Simulation summary

Si migration along the Si⁰–Si²⁺–O path at the Si(111)/SiO$_2$ interface under -2.0% strain (model A, entry 28, Si–Si = 2.46 Å, ∠Si–O–Si = 136°) by r²SCAN (VASP, on a learned potential's structure, mesh: 2) -> formation energy with respect to the atom in crystalline silicon 2.74 eV